DFT results

When tetragonal MgHgSe2 (space group I-42d) is calculated with a fit to the RPA's screening (on r2SCAN's bands), the range-separation parameter of the model dielectric function is 1.15 Å⁻¹.